At the PBEsol + Landauer transport level, the bcc molybdenum (110) junction with an approximately 10 Å thick melt-quenched W₂C film at the interface (lowest-energy of 3 small samples, layers listed bottom to top, close-packed rows parallel) (remark: the same calculation in r2SCAN missed its lab check on sharp joins of pure metals; a learned potential made the glass; the film has reacted with the leads) shows a specific resistance of 2.44 fΩ m², a mean electron reflection probability of 74.5 % and a Landauer conductance per area of 0.3052 ×10¹⁵ S/m².
According to r2SCAN meta-GGA, an O atom (bonded to 3 In and 1 Zn; 3.13 Å from the defect) at an O vacancy (charge 0; the missing O was bonded to 2 In and 1 Zn; nearest metals In at 1.7 Å, In at 2.0 Å, Zn at 2.6 Å, Ga at 3.4 Å and Ga at 3.7 Å) in non-crystalline InGaZnO₄ (remark: such values missed their lab check; a learned potential made the glass) has a quadrupole coupling C_Q of ¹⁷O of -1.61 MHz and a field-gradient asymmetry η of 0.42.
According to r2SCAN+rVV10, an I atom (bonded to Si) of intact adsorbed SiH2I2 on Mo(110), with half a layer of O in threefold hollows (2×1) (coverage 0.89 per nm²) (remark: at best metastable, as a reacted form is lower) has a bond length I-Si of 2.44 Å and a height above the adsorbate-free surface's top heavy atom of 2.2 Å.
At the HSE06 on r2SCAN geometries level, an In atom (bonded to 5 O; 3.23 Å from the defect) at interstitial H (charge +1; as a hydroxyl; nearest metals In at 2.9 Å, In at 2.9 Å, In at 2.9 Å, In at 3.1 Å and In at 3.1 Å) in non-crystalline In₂O₃ (remark: such values missed their lab check, which had only other elements; a learned potential made the glass) shows a quadrupole coupling C_Q of ¹¹⁵In of -124 MHz.
According to optB88-vdW//r2SCAN+rVV10, the reaction O-H* + Ru(EtCp)2 → O-Ru(EtCp)* + EtCpH (Ru(EtCp)2 = bis(ethylcyclopentadienyl)ruthenium) at a full inhibitor layer of butyl(dimethylamino)dimethylsilane (bound by SiMe2(nBu)(NMe2) + H* → SiC6H15* + C2H7N; 2.1 per nm²), less one molecule per cell, on amorphous SiO₂ film surface with an areal OH density of 4.1/nm² (A = 1.45 nm² per cell) (remark: not checked against measurements; one patch of a glass that a learned potential made; the separated products may be too high; the slab has a lower form) has a reaction energy (from the separated reactants to the separated products) of 1.52 eV.
At the CCSD(T)//ωB97X-D3(BJ) level, the gas-phase dissociative ionization e⁻ + GaMe(PH3) → GaMe + PH3⁺ + 2 e⁻ (remark: not checked against measurements) shows a thermochemical threshold energy at 0 K of 9.91 eV.
At the RPBE on rescaled r2SCAN geometries level, B migration by the interstitial mechanism in TaN (P-6m2) (at rest B takes a site of N and pushes that atom out) (remark: not checked against measurements; the path seems to pass a lower site, so the real barrier is higher; reaching this path from the most stable site may cost more) shows a migration barrier for diffusion in three dimensions (without zero-point energy) of 2.86 eV and a migration barrier for diffusion in three dimensions (with zero-point energy from r2SCAN) of 2.85 eV.
According to ωB97M-V//ωB97X-D3(BJ), the gas-phase dissociation Si(NMe2)2(OiPr)⁺ → Si(NMe2)2 + OiPr⁺ (rearranged) (remark: not checked against measurements) has a dissociation energy at 0 K of 3.36 eV.
According to transition-state theory on rev-vdW-DF2//r2SCAN+rVV10, (ethylcyclopentadienyl)(pyrrolyl)ruthenium adsorbed on a full inhibitor layer of aniline (bound by aniline → C6H6N* + ½ H2; 1.9 per nm²) on Ru (0001), bare (A = 1.57 nm² per cell) (remark: not checked against measurements; the inhibitors move aside, over an unknown barrier; with estimated vibrations) has a Arrhenius activation energy of molecular desorption (250 °C) of 1.65 eV, a log10 of the rate constant of molecular desorption in s⁻¹ (150 °C) of -1.2, a log10 of the rate constant of molecular desorption in s⁻¹ (250 °C) of 2.5 and a log10 of the rate constant of molecular desorption in s⁻¹ (350 °C) of 5.1.
At the ωB97M-V//ωB97X-D3(BJ) level, the gas-phase dissociative electron attachment e⁻ + MoCl5(OMe2) → MoCl4(OMe2)⁻ + Cl (remark: not checked against measurements; far from the other functionals) shows a thermochemical threshold energy at 0 K of -1.22 eV.
According to r2SCAN+rVV10, one Zn atom on suspended single-layer 1H-MoS₂ with two adjacent S2 double vacancies, each an empty column (at the first-order saddle point of the penetration path) has a deformation energy of the sheet of 2.79 eV.
At the HISS level, oxygen vacancy near the a-HfO₂/a-InGaZn₄O₇ interface (at a depth of 5.1 Å in amorphous InGaZn₄O₇ from interface 2, with 2 Ga and 2 Zn nearest neighbors, E_F = E_VBM of a-InGaZn₄O₇, relative to molecular O₂) (remark: one site in one model; the defect moves or rebonds away from this site; not checked against measurements) shows a formation energy (charge +1) of 2.12 eV.
At the scalar-relativistic r2SCAN level, an isolated Ba⁰–Ta⁰ atom pair (energies in the center-of-mass system, collision at zero impact parameter, lowest state found) (remark: not checked against measurements; lacks spin-orbit coupling, which matters here) shows a distance of closest approach (at 1 eV) of 2.115 Å, a distance of closest approach (at 3 eV) of 2.002 Å, a distance of closest approach (at 10 eV) of 1.796 Å, a distance of closest approach (at 30 eV) of 1.557 Å and a distance of closest approach (at 100 eV) of 1.269 Å.
At the PBEsol on HSE06 geometries level, an oxygen vacancy defect complexed with nitrogen incorporated on the oxygen sublattice in monoclinic zirconium dioxide (charge 0, spin 1/2, on the O site with 4 Zr at a mean 2.21 Å and the O site with 3 Zr at a mean 2.09 Å, about C1 symmetry, nucleus: N with 4 Zr at 2.09 to 2.24 Å, part of the defect, 4.41 Å from the atom with the most spin) shows an isotropic ¹⁴N hyperfine coupling a of 0.52 MHz, an axial ¹⁴N hyperfine coupling b (A∥ = a + 2b) of 1.31 MHz, a quadrupole coupling eQVzz/h of ¹⁴N of -0.62 MHz and a net spin on the atom (in its Voronoi cell) of 0.051 electrons.
According to CCSD(T)//ωB97X-D3(BJ), gas-phase formation of the bare Mo⁺ ion via e⁻ + Mo(PH₃) → Mo⁺ + PH₃ + 2e⁻ (remark: not checked against measurements; a species has a lower, rearranged form) has a thermochemical threshold energy at 0 K of 7.23 eV.
At the r2SCAN on r2SCAN+rVV10 geometries level, an O atom (bonded to N, and to Ir of the surface) of intact adsorbed N2O on bare (111)-oriented iridium surface (adsorbate coverage of 0.98 per nm²) (remark: at best metastable, as a reacted form is lower) shows a Bader charge of O (ground state) of -0.55 e, a Bader charge of O (with the core hole, counting its charge) of -0.42 e and an adsorbate's gain of Bader electrons with the core hole (which overstates the charge transfer) of 0.81.
According to PBEsol on HSE06 geometries, P on Ge's site next to a vacancy of Si in zinc-blende SiGe (F-43m) (an ordered alloy, charge -2, spin 1/2, about Cs symmetry, nucleus: Ge with 3 Si at 2.42 to 2.47 Å, with the most spin, mean of 2 alike) (remark: the isotropic part lacks core polarization) has an isotropic ⁷³Ge hyperfine coupling a of -157 MHz and an axial ⁷³Ge hyperfine coupling b (A∥ = a + 2b) of -5.42 MHz.
At the transition-state theory on optB88-vdW//r2SCAN+rVV10 level, the reaction N-H* + Ru(EtCp)2 → N-Ru(EtCp)* + EtCpH (Ru(EtCp)2 = bis(ethylcyclopentadienyl)ruthenium) on amorphous Si₂N₂O substrate exposing 1.7 NH₂, 3.4 OH and 3.4 NH sites per square nanometer (1.18 nm² surface unit cell, gas-phase pressure of 10 Pa) (remark: r2SCAN+rVV10 missed its lab check on sticking probabilities; its edge-sharing tetrahedra may be unusually reactive; one patch of a glass that a learned potential made; the slab has a lower form; with estimated vibrations) shows a Arrhenius activation energy of the reaction from the adsorbed state (250 °C) of 1.97 eV, a log10 of the rate constant of the reaction from the adsorbed state in s⁻¹ (250 °C) of -6.9, a log10 of the reverse rate constant in s⁻¹ (250 °C) of 8.3 and a log10 of the reaction probability per collision (250 °C) of -16.9.
At the rev-vdW-DF2//r2SCAN+rVV10 level, the reaction SiMe2(tBu)(NMe2) → SiMe2(tBu)* + NMe2* (SiMe2(tBu)(NMe2) = (tert-butyl)(dimethylamino)dimethylsilane) on amorphous Al2O3 with 7.2 OH per nm² (1.11 nm² cell) (remark: r2SCAN+rVV10 missed its lab check on barriers; a lower path may exist; one patch of a glass that a learned potential made; other bonds change too; the slab has a lower form) shows an activation barrier (from the adsorbed state) of 2.08 eV and a transition-state energy (relative to the separated reactants) of 1.10 eV.
At the RPBE//r2SCAN+rVV10 level, the reaction SiCl4(g) → SiCl3* + Cl* (dissociative adsorption) at two neighbouring top atoms (bare C and bare C) on otherwise hydrogen-covered 4H-SiC(0001̄) (A = 0.98 nm² per surface cell) (remark: not checked against measurements) shows an adsorption energy before reaction (negative if bound) of 0.23 eV and a reaction energy (from the separated reactants to the product) of -1.22 eV.
According to ωB97M-V//r2SCAN+rVV10, BCl₃ on the 2×1 reconstructed Si(100) surface terminated by one Cl per dimer atom (not dissociated, surface concentration 0.85E14 cm-2) (remark: not checked against measurements) has an adsorption energy (negative if bound) of -0.29 eV.
At the r2SCAN-D4//ωB97X-D3(BJ) level, the gas-phase dissociative ionization e⁻ + As(OEt)2 → As(OEt)⁺ + OEt + 2 e⁻ (remark: not checked against measurements; a structure keeps a stray imaginary mode) shows a thermochemical threshold energy at 0 K of 10.72 eV.
At the a collision-limit estimate on ωB97M-V//PBE0-D3(BJ) level, the gas-phase reaction GeH2(OMe2) → GeH2 + Me2O (remark: not checked against measurements) shows a log10 of an upper bound on the high-pressure rate constant in s⁻¹ (200 °C) of 9.3, a log10 of an upper bound on the high-pressure rate constant in s⁻¹ (300 °C) of 10.6 and a log10 of an upper bound on the high-pressure rate constant in s⁻¹ (400 °C) of 11.4.
At the rev-vdW-DF2//r2SCAN+rVV10 level, the etch step *Sr + *OH + HF(g) → *Sr-F + H2O(g) (HF turning OH into H2O, with its F going to Sr; once the site has reacted with 1 HF) on clean tetragonal SrTiO₃(001) with SrO as the outermost layer (surface area of 1.21 nm² per cell) (remark: not checked against measurements; a higher saddle may lie on the way; a lower path may exist; the saddle covers only a later part of the step; the saddle covers only part of the step) shows a reverse barrier (from the adsorbed products) of 0.34 eV.